Calculations on PtPd₂ [No. 63] (-3% uniaxial strain along [001]) with PET-OMat-S (machine-learned potential) yield a cell volume per atom of 15 Å3/atom.
With DFT-r2SCAN, we obtain for SrSnBr₆ [No. 225] an E_f of -1.3 eV/atom.
With DFT-r2SCAN, we obtain for LaCeIr₂Ga₆ [No. 38] a longest center-to-vertex distance in the La coordination polyhedron of 3.441 Å.
With r²SCAN+D3(BJ), we obtain for V₄TeSe [No. 74] a D_calc of 6.691 g/cm³, an average nearest-neighbor distance of 2.565 Å, an a-axis lattice constant of 4.469 Å, a unit-cell parameter b of 4.495 Å, a c lattice constant of 20.28 Å and an average distance from Se to its 5 nearest neighbors of 2.513 Å.
Calculations on Hg₄ZnSe₂Te₃ [No. 44] with N12-SX yield a calculated band gap of 0.0 eV.
With DFT (LDA), we obtain for CsKBr₂ [No. 166] a wavenumber of the lowest-lying optical phonon at the Brillouin zone centre (negative if imaginary) of 68.66 cm^-1.
With PET-MAD-S 1.6 (machine-learned potential), we obtain for Ba₂CdO₃ [No. 164] a cell volume per atom of 18 Å3/atom.
Calculations on ScPtAg [No. 107] with rev-vdW-DF2 yield a density of states within about 0.2 eV of the Fermi energy of 0.516 states/eV per atom and a ⟨v_F⟩ of 4.539 10⁵ m/s.